PBEsol run on Zn₃Se₂Te [P6₃mc, hexagonal], (10-10) surface plane, t_film = 7.1 Å finished: electron affinity (EA) = 3.79 eV
r²SCAN run on Na2Fe2OSe2 [I4/mmm], (100) surface, 4.0 Å film finished: surface energy γ = 0.61 J m-2
r²SCAN+rVV10 run on Mo₃ScCo₈ [C2, monoclinic], large pair separation (remark: doubtful) finished: D(E) averaged from about 0.4 eV below to about 0.4 eV above E_F = 0.868 states/eV per atom, spin polarization near the Fermi level = 0.43 %, total spin moment m_s of the cell = 16.26 μ_B, largest on-site spin moment = 1.762 μ_B
r²SCAN run on D022 NbPd₃ [I4/mmm, tetragonal], Ge substituting for Pd (Ge(Pd)) (site 1 of 2), with 16.7% germanium finished: lattice parameter a = 3.890 Å, cell parameter along the c axis = 8.131 Å, average of the 12 shortest interatomic distances from the doping site = 2.797 Å, volumetric strain based on volume per atom = 0.731 %